Simulation summary

DFT (r2SCAN) gives an In atom (with a share of the trapped electrons; neighbours O at 2.21 and 2.41 Å; nearest metal Zn at 3.42 Å; 3.1 Å from the defect) at interstitial H (charge -1; as a hydroxyl; nearest metals Ga at 2.4 Å, In at 2.5 Å, In at 2.7 Å, In at 2.9 Å and In at 3.1 Å) in amorphous InGaZnO4 (remark: such values missed their lab check, which had only other elements; a learned potential made the glass; metals trap two of the electrons, and in HSE06 such forms are almost never as stable as charge +1; includes a lasting rearrangement of the glass) a nuclear quadrupole interaction constant C_Q(¹¹⁵In) of -306 MHz and a quadrupolar asymmetry parameter ηQ of 0.56.

hybrid DFT (HSE06) gives the Cu_i-B_Si associate in alpha-quartz silica [P3_221, No. 154] (charge +1, spin 1/2, about C1 symmetry, nucleus: O with 2 Si at 1.68 to 1.69 Å and 1 Cu at 1.93 Å, 1.93 Å from the atom with the most spin) a principal component of A(¹⁷O) with the smallest absolute value of -9.22 MHz, a ¹⁷O HFC principal value Aii (second largest in magnitude) of -9.48 MHz, a ¹⁷O principal hyperfine coupling constant (largest in magnitude) of -28.2 MHz and a core-polarization contribution to the ¹⁷O isotropic hyperfine coupling constant of 4.12 MHz.